DFT results

Task: estimate the MACE-MPA-0 (machine-learned potential) result for the neutral Ti vacancy in AlCTiW (R3m, rhombohedral) (28-atom cell, from the pure elements).
Answer: formation energy 3.7 eV

Task: estimate the r²SCAN+rVV10 result for a neutral Cd vacancy (site 2 of 7) in Cd7S5Te2 (R3m) (42-atom cell, from the pure elements) (remark: doubtful: it includes the strain energy of another functional's geometry).
Answer: formation energy 3.0 eV

Q: What does LDA give for the neutral O vacancy (site 4 of 6) in MgO3Zn2 (P3m1, trigonal) (36-atom cell, from the pure elements) (remark: doubtful: it includes the strain energy of another functional's geometry)?
A: The formation energy is 4.3 eV.

Q: What does r²SCAN+rVV10 give for a neutral F interstitial in zincblende Si0.5Ge0.5 (32-atom cell, Ge-rich)?
A: The formation energy is -1.3 eV.